IO2F (space group Pca2_1) / HSE06 / calculated min. direct gap: 4.61 eV / calculated Eg^SOC: 4.41 eV
Ag2BeGeTe4 (space group I-4), temperature: 300, bands: hse06, carriers: electrons, doping: 19 / perturbation theory (r²SCAN) / clamped-ion permittivity ε∞ used for AMSET transport calculations: 11.3
Ba2CaZn2As2F4 (space group I4/mmm), gap: G0W0, wavelength: 193, thickness: 500 / G0W0 from r²SCAN / calculated target G0W0 bandgap for the scissors-shifted spectrum: 1.62 eV
LiCa3La3Mg6Au8Te6 (space group P4/nmm), wavelength: 633, thickness: 10 / r²SCAN, from the optical spectrum / ħω_p (Drude): 4.04 eV
ZnAs2 (space group P41212), temperature: 600, bands: hse06, carriers: electrons, doping: 19 / AMSET without the carriers' screening of phonons (r²SCAN's bands fitted to HSE06's, with spin-orbit coupling) / n-type carrier mobility at 600 K computed with AMSET: 74 cm²/Vs / electron drift mobility along the second-best axis at T = 600 K from AMSET: 96 cm²/Vs / POP share of the total electron scattering rate at 600 K (pure crystal): 89 % / Fröhlich scattering rate for electrons in the pristine material at 600 K: 26.8 per ps / electron mobility at n = 10¹⁹ cm⁻³ and 600 K (AMSET): 43 cm²/Vs / σ (AMSET, ne = 10¹⁹ cm⁻³, T = 600 K): 69 S/cm
CsInSb4 (space group C2) / HSE06 / calculated min. direct gap: 1.55 eV
Na2PbNiO4 (space group I-42d), temperature: 300 / Boltzmann equation in PET-OMat, on a structure that the potential relaxed and DFT didn't / relative weight of the four-phonon channel in the scattering of phonons that carry heat, from MLIP-based Boltzmann transport at room temperature: 3.6 % / mean free path above which phonons carry half of the heat at room temperature (Boltzmann transport, machine-learned potential): 83.7 nm / κ_lat (a axis, 300 K, MLIP-BTE): 3.56 W/(m K) / MLIP-BTE κl ∥ b at room temperature: 3.56 W/(m K) / c-axis κ_lat at room temperature from Boltzmann transport with a machine-learned force field: 3.46 W/(m K)
Zr7NbMo (space group R3) / r2SCAN / magnetization M: 0.00 μB per atom
MgZrN2 (space group P3m1) / HSE06 / magnetization M: 0.00 μB per atom
In5As3S3 (space group Pmm2) / r²SCAN+rVV10 / density: 4.83 g cm⁻³ / ΔE vs. competing phases: 55 meV per atom / atomisation energy per atom: 3.37 eV atom⁻¹
WMo6 (space group R-3m), (01-18) surface / r²SCAN+D4 / surface energy: 3.69 J m⁻²
monoclinic WO3 (space group P2_1/c) / r²SCAN+U / density: 7.21 g cm⁻³ / ΔE vs. competing phases: -57 meV per atom [lab value: density = 7.16 g/cm³]
TiSnO4 (space group I4_1md) / r2SCAN / pressure dependence of the mean index of refraction d⟨n⟩/dP: -2.21 10⁻³ per GPa / maximum stress-optic coefficient: 11.3 per TPa / highest AO figure of merit for longitudinal acoustic waves: 2.99 10⁻¹⁵ s³/kg / largest Brillouin scattering figure of merit n⁷p²/ρv: 161.3 10⁻⁹ m² s/kg
In3SbTe3 (space group Cm), temperature: 600, bands: hse06, carriers: holes, doping: 19 / AMSET without the carriers' screening of phonons (r²SCAN's bands fitted to HSE06's, with spin-orbit coupling) / hole mobility at 600 K (AMSET): 22 cm²/Vs / second-best-axis μp at 600 K computed with AMSET: 10 cm²/Vs / POP share of the total hole scattering rate at 600 K (pure crystal): 89 % / inverse hole lifetime due to polar phonons in the impurity-free crystal at 600 K: 136.2 per ps / AMSET-calculated mobility at 600 K for a hole concentration of 10¹⁹ cm⁻³: 18 cm²/Vs / AMSET-predicted p-type electrical conductivity at a carrier density of 10¹⁹ cm⁻³ and T = 600 K: 30 S/cm
demicheleite-(I) (BiSI) (space group Pnma), temperature: 900, bands: hse06, carriers: electrons, doping: 19 / strained cells' levels (r²SCAN, without spin-orbit coupling) / conduction-band deformation potential: 1.8 eV
NbSiO4 (space group I4_1/amd) / HSE06 / calculated min. direct gap: 2.58 eV / calculated Eg^SOC: 2.21 eV / density: 4.83 g cm⁻³ / ΔE vs. competing phases: 101 meV per atom